Compound, Space group, Case, Theory, Result
CoIrNi2CuAl5, Pm, -, DFT (PBEsol), formation enthalpy -0.63 eV per atom
γ-SnF2, P41212, "+4.5% strain along the [001] axis, no transverse cell relaxation", PET-OMat-S (machine-learned potential), strain energy 2.225 meV/atom; uniaxial stress σ (positive in tension) 0.705 GPa